DFT results

According to PET-OMat-S (machine-learned potential), Ga2AsSb (space group Pmn21) has a softest optical mode frequency at q = 0 (negative if unstable) of 51.56 1/cm.

At the GFN1-xTB (tight binding) level, SiGe (space group R-3m) (+3% uniaxial strain along [11-20], other dimensions held) shows a softest optical mode frequency at q = 0 (negative if unstable) of 71.78 1/cm.

According to DFT-PBEsol, B3P2As (space group I-4m2) has a softest optical mode frequency at q = 0 (negative if unstable) of 208.7 1/cm.

At the DFT-PBEsol level, GeSi2 (space group Imma) (at p = 4.5 GPa) shows a softest optical mode frequency at q = 0 (negative if unstable) of 90.10 1/cm.

According to DFT (LDA), GeSi7 (space group P-43m) (-3.6% biaxial strain in the (001) plane) has a softest optical mode frequency at q = 0 (negative if unstable) of 64.50 1/cm.

According to PET-OMat-S (machine-learned potential), the Zr-Mn-Ni compound ZrMnNi2 (space group Amm2) has a softest optical mode frequency at q = 0 (negative if unstable) of 120.0 1/cm.

At the PET-MAD-S 1.6 (machine-learned potential) level, a two-dimensional structure of stannic sulfide (under an in-plane biaxial strain of +0.75%) shows a softest optical mode frequency at q = 0 (negative if unstable) of 190.1 1/cm.

According to SevenNet-l3i5 (machine-learned potential), TiVSiGe (space group Pmm2) (remark: doubtful: it relaxed to a cell whose proportions differ from the given one's by over 8%) has a softest optical mode frequency at q = 0 (negative if unstable) of 71.43 1/cm.

Experiment gives MgH2 (P42/mnm) a refractive index of 1.95 (at 589 nm, middle principal value). According to DFT-r2SCAN, alpha-MgH2 (space group P42/mnm) has a softest optical mode frequency at q = 0 (negative if unstable) of 196.8 1/cm, an average ε∞ of 3.631, a mean long-wavelength refractive index of 1.905 and a double refraction (ne − no) of 0.008.

According to DFT-PBE, SnGeSi14 (space group P-42m) has a softest optical mode frequency at q = 0 (negative if unstable) of 85.67 1/cm.

At the DFT-PBE level, zinc tin trioxide (space group R3c) shows a softest optical mode frequency at q = 0 (negative if unstable) of 103.7 1/cm.

According to DFT-r2SCAN, titanium monoaluminide (space group P-6m2) (under biaxial strain of +3% in the (0001) plane) has a softest optical mode frequency at q = 0 (negative if unstable) of 191.7 1/cm.

According to SevenNet-l3i5 (machine-learned potential), CSi9 (space group I-4m2) has a softest optical mode frequency at q = 0 (negative if unstable) of 109.1 1/cm.

At the DFT-PBEsol level, aluminium orthovanadate (space group I41/a) shows a softest optical mode frequency at q = 0 (negative if unstable) of -118.9 1/cm, an average ε∞ of 5.686, a mean long-wavelength refractive index of 2.385 and a double refraction (ne − no) of -0.172.

According to PET-OMat-S (machine-learned potential), Mg3PAs (space group Pmm2) has a softest optical mode frequency at q = 0 (negative if unstable) of 101.3 1/cm.

According to PBE+D3(BJ), In2SeS (space group R3m) (-1.5% uniaxial strain parallel to [0001]) has a softest optical mode frequency at q = 0 (negative if unstable) of 41.92 1/cm.